Computed values

gaseous Rh(iPr-amd)⁺, doublet, cation of: (N,N'-diisopropylacetamidinato)rhodium; PBE0-D3(BJ)//ωB97X-D3(BJ); electronic energy of the quartet relative to the doublet 0.45 eV
gaseous OsOCl, name: chlorooxoosmium; PBE0-D3(BJ)//ωB97X-D3(BJ); electronic energy of the quartet relative to the doublet 0.27 eV